Q: What does PBEsol give for MgVAsO6 in Cm (at 3 GPa) (remark: doubtful)?
A: The hole eff. mass (directional harmonic avg.) is 3.195 m_0.

Task: estimate the LDA (VWN) result for TiPBr in P3m1.
Answer: hole eff. mass (directional harmonic avg.) 1.644 m_0

Task: estimate the r2SCAN result for In2GaYN4 in Pm (uniaxial [001] strain of +1%) (remark: doubtful).
Answer: hole eff. mass (directional harmonic avg.) 1.863 m_0

Task: estimate the r2SCAN result for K3Sb2Cl9 in P321 (-3% equibiaxial strain in (0001)).
Answer: hole eff. mass (directional harmonic avg.) 0.894 m_0, E_strain 3.523 meV per atom and mean in-plane normal stress in the tension-positive convention -0.509 GPa

Task: estimate the PBE result for Li2MnV3O8 in R3m (-1.5% uniaxial strain along [0001], other dimensions held) (remark: doubtful: the gap is so narrow that the bands may be inverted).
Answer: hole eff. mass (directional harmonic avg.) 2.000 m_0

Q: What does PBE give for ordered Zn0.5Cd0.5Te in P3m1 (uniaxial [11-20] strain of -2.25%)?
A: The hole eff. mass (directional harmonic avg.) is 0.217 m_0, the E_strain is 2.543 meV per atom and the axial stress under uniaxial loading (tensile positive) is -1.041 GPa.

Q: What does PBEsol give for ordered Al0.8Ga0.2N in R3m ((0001) plane strained biaxially by +1.6%, remaining dimensions unchanged)?
A: The hole eff. mass (directional harmonic avg.) is 0.683 m_0, the E_strain is 8.264 meV per atom and the mean in-plane normal stress in the tension-positive convention is 7.681 GPa.

Q: What does PBE give for ordered Ge0.5Si0.5O2 in P6_3?
A: The hole eff. mass (directional harmonic avg.) is 2.087 m_0.

Q: What does PBE+D3(BJ) give for HfSn3S2Se6 in P3m1 (+0.8% equibiaxial strain in (0001)) (remark: doubtful)?
A: The hole eff. mass (directional harmonic avg.) is 0.581 m_0.

Q: What does GLLB-SC give for SiWO5 in Pm (+1% equibiaxial strain in (001)) (remark: doubtful)?
A: The hole eff. mass (directional harmonic avg.) is 5.059 m_0.

Q: What does LDA give for YIn2AlN4 in P2/m (remark: doubtful)?
A: The hole eff. mass (directional harmonic avg.) is 0.465 m_0.

Q: What does r2SCAN give for In4SiGe3O14 in R-3m (uniaxial strain ∥ [1-100]: -3%, transverse dimensions constant) (remark: doubtful)?
A: The hole eff. mass (directional harmonic avg.) is 1.471 m_0.

Task: estimate the PBE result for Y2In2AlN5 in Imm2 (under 9 GPa) (remark: doubtful).
Answer: hole eff. mass (directional harmonic avg.) 0.560 m_0

Q: What does PBEsol give for NaLiTa2O6 in R32?
A: The hole eff. mass (directional harmonic avg.) is 2.483 m_0.

Task: estimate the PBE+D4 result for InAl3N4 in P3m1 (at 6 GPa).
Answer: hole eff. mass (directional harmonic avg.) 0.730 m_0

Task: estimate the r2SCAN result for CdHgZn2S4 in P3m1 (+1% equibiaxial strain in (0001)).
Answer: hole eff. mass (directional harmonic avg.) 0.516 m_0, E_strain 1.364 meV per atom and mean in-plane normal stress in the tension-positive convention 1.075 GPa